Simulation summary

Task: estimate the G0W0@HSE06 result for Cd₂OTe (space group I4̄2d, No. 122) (start: HSE06).
Answer: min. Eg^dir (G0W0, HSE06 start) 0.91 eV and smallest vertical gap relative to the band gap Eg, both from HSE06-based G₀W₀ 0.12 eV

Task: estimate the r2SCAN+rVV10 result for Ag₃AsSe₃ (space group R3c, No. 161).
Answer: net magnetic moment μ 0.00 Bohr magnetons per atom

Q: What does the study of a defect (r2SCAN, against HSE06's band edges, with one trapped carrier's self-interaction removed) give for La-site Sr (SrLa) in LaMo₂SbO₉ (space group C2/c, No. 15)?
A: The formation energy of the defect with the Fermi level at mid-gap, under growth conditions that favour it is 0.81 eV.

Task: estimate the r2SCAN result for ScZr (space group P-6m2).
Answer: bulk elastic modulus 75 GPa

Q: What does r2SCAN give for YMnCo₃B (space group P6/mmm, No. 191)?
A: The mean atomic volume is 12.9 Å3/atom.

Q: What does G0W0 with spin-orbit coupling give for HgP (space group R3̄m, No. 166)?
A: The calculated bandgap is 0.74 eV.

Q: What does r2SCANh give for La₈InAl₇O₂₄ (space group Pm3̄m, No. 221)?
A: The calculated bandgap is 4.61 eV.

Task: estimate the r2SCAN+rVV10 result for Hg₂₄Cd₇CrSe₃₂ (space group Cm, No. 8) (remark: the magnetic order is undecided).
Answer: net magnetic moment μ 0.00 Bohr magnetons per atom

Task: estimate the r2SCAN+U+rVV10 result for Zn2WO4 (space group C2/c).
Answer: bulk elastic modulus 97 GPa

Task: estimate the r2SCAN result for Tl₂(IO₃)₃ (space group P1̄, No. 2).
Answer: mean atomic volume 17.6 Å3/atom

Q: What does r2SCAN give for the (100) surface of LiErW2O8 (space group P2/c) (remark: 4f levels left out)?
A: The ionization energy is 7.50 eV.

Q: What does PBEsol give for TlMo₃Te₃ (space group P6₃/m, No. 176)?
A: The net magnetic moment μ is 0.00 Bohr magnetons per atom.